* O_N substitution in the TaN(001)/amorphous SiO2/TaN(001) sandwich containing 4.0 extra O per nm², 6-fold Ta-coordinated site in the electrode, 3.5 Å from interface 2, 8.0×10¹³ cm⁻²: LAK (remark: one site in one model; the defect moves or rebonds away from this site; only its sign was checked against measurements) Δφ_bn (positive if EWF rises) -0.03 eV
* C on O's site in a stack of monoclinic HfO2(010) between Pt(111) electrodes, 1.3 Å from the electrode's outer plane at interface 1, at a site bonded to 2 Hf + 1 Pt, 9.4×10¹³ per cm²: r2SCAN (remark: one site in one model; the defect moves or rebonds away from this site; only its sign was checked against measurements) Δφ_bn (positive if EWF rises) -0.18 eV
* Mg on Al's site in a stack of amorphous Al2O3 between Mo(110) electrodes with 6.2 more O per nm², 2.5 Å from the electrode's outer plane at interface 1, at a site bonded to 5 O, 8.9×10¹³ per cm²: r2SCAN (remark: one site in one model; only its sign was checked against measurements) Δφ_bn (positive if EWF rises) 0.33 eV
* Al on Ru's site in a stack of amorphous HfO2 between Ru(0001) electrodes, in the electrode's outer plane at interface 1, at a site bonded to 1 Hf + 9 Ru, 10.5×10¹³ per cm²: r2SCAN (remark: one site in one model; only its sign was checked against measurements) Δφ_bn (positive if EWF rises) -0.06 eV
* oxygen vacancy in an W(110)/m-HfO2(010)/W(110) electrode stack, 4.4 angstrom from the electrode's outer atomic plane at interface no. 2, inside monoclinic HfO2, bonding partners 3 Hf, 9.4×10¹³ per square centimetre: LAK (remark: one site in one model; only metastable here; another form of the defect shifts it differently; only its sign was checked against measurements) Δφ_bn (positive if EWF rises) -0.23 eV
* Y_Al in an amorphous-Al2O3 stack between TiN(001) electrodes carrying 5.2×10¹⁴ additional O per cm², 3.6 Å from the electrode's outer plane at interface 1, in the amorphous Al2O3, at a site bonded to 1 N + 5 O, 8.6×10¹³ per cm²: r2SCAN (remark: one site in one model; the defect moves or rebonds away from this site; includes a wider rearrangement of the stack; another form of the defect shifts it differently; only its sign was checked against measurements) Δφ_bn (positive if EWF rises) -0.99 eV
* oxygen on nitrogen's site in a stack of monoclinic HfO2(001) sandwiched between TaN(001) electrodes, interface 1, first electrode layer from the oxide, 5 tantalum neighbours, N = 7.5×10¹³ cm⁻²: PBEsol (remark: one site in one model; only its sign was checked against measurements) Δφ_bn (positive if EWF rises) -0.03 eV
* TiN(001)/a-Ta2O5/TiN(001) stack with 5.2 excess O nm⁻² and an interstitial H, d = 2.4 Å from the electrode's outermost plane, interface 1, 8.6×10¹³ cm^-2: r2SCAN (remark: one site in one model; only its sign was checked against measurements) Δφ_bn (positive if EWF rises) -0.11 eV
* F on the O site of an amorphous Al2O3 film stacked between W(110) electrodes, N = 8.8×10¹³ cm⁻², 1.9 Å from the electrode's outermost plane at interface 1, site with 1 Al and 3 W bonds: LAK (remark: one site in one model; only its sign was checked against measurements) Δφ_bn (positive if EWF rises) -0.14 eV
* O_i in a TiN(001)/a-ZrO2/TiN(001) stack with 5.2 extra O atoms/nm², d = 1.9 Å from the electrode's outermost plane, interface 1, 8.6×10¹³ cm^-2: HSE06 (remark: one site in one model; only its sign was checked against measurements) Δφ_bn (positive if EWF rises) 0.06 eV
* TiN(111)/orthorhombic Hf0.5Zr0.5O2/TiN(111) heterostructure with one Ti atom replaced by Al, 6.3×10¹³ cm⁻² in the electrode's outermost atomic plane at interface 1, on a site with bonds to 3 N, 1 O and 1 Zr: LAK (remark: one site in one model; includes another atom's leaving its site; the oxide holds a little charge at the Fermi level; only its sign was checked against measurements) Δφ_bn (positive if EWF rises) 0.04 eV
* F on O's site in a stack of amorphous HfO2 between Ti3AlC(001) electrodes, N = 7.2×10¹³ cm⁻², 1.8 Å from the electrode's outermost plane at interface 1, site with 1 Al and 2 Hf bonds: PBEsol (remark: one site in one model; includes a wider rearrangement of the stack; the oxide holds a little charge at the Fermi level; only its sign was checked against measurements) Δφ_bn (positive if EWF rises) -0.05 eV
* interstitial O in a stack of monoclinic HfO2(010) sandwiched between TiN(001) electrodes, d = 2.1 Å from the electrode's outermost plane, interface 1, 9.4×10¹³ cm^-2: r2SCAN (remark: one site in one model; the defect moves or rebonds away from this site; includes another atom's leaving its site; includes a wider rearrangement of the stack; only its sign was checked against measurements) Δφ_bn (positive if EWF rises) 0.59 eV
* Hf-site Ti in O-enriched Mo(110)/m-HfO2(010)/Mo(110) (+5.6 O/nm²), 3.2 angstrom from the electrode's outer atomic plane at interface no. 1, inside monoclinic HfO2, bonding partners 7 O, 9.4×10¹³ per square centimetre: r2SCAN (remark: one site in one model; only its sign was checked against measurements) Δφ_bn (positive if EWF rises) 0.07 eV
* oxygen vacancy in TaN(001)/a-Al2O3/TaN(001) stack with 4.8 extra O atoms per nm², N = 8.0×10¹³ cm⁻², 2.0 Å from the electrode's outermost plane at interface 2, site with 1 Al and 1 Ta bonds: PBEsol (remark: one site in one model; only metastable here; includes a wider rearrangement of the stack; only its sign was checked against measurements) Δφ_bn (positive if EWF rises) 0.04 eV
* interstitial O in a stack of amorphous SiO2 between W(110) electrodes with 1.8 more O per nm², 3.6 Å inside the electrode from interface 1, 8.8×10¹³ per cm²: LAK (remark: one site in one model; only its sign was checked against measurements) Δφ_bn (positive if EWF rises) 0.04 eV